compound & case & method & Cl 3p contribution to the orbital occupied by the extra electron at the optimized anion geometry [%] & Si 3s contribution to the orbital occupied by the extra electron at the optimized anion geometry [%] & Si 3p contribution to the orbital occupied by the extra electron at the optimized anion geometry [%] & RMS orbital radius of the additional electron in the relaxed negative ion [Å] \\
\hline
gaseous (SiCl3)2O & name: hexachlorodisiloxane & ωB97M-V//ωB97X-D3(BJ) & 39 & 29 & 24 & 2.1 \\